First-principles data

- an O vacancy with added NH near the interface of amorphous HfO2 on amorphous In2O3, 6.5 Å into the amorphous In2O3 from interface 1: DFT-HSE06 (remark: one site in one model; shallow levels aren't counted; the passivant doesn't stay bonded at the defect) stable charge state at the VBM of amorphous In2O3 2 e, stable charge state at the CBM of amorphous In2O3 0.00 e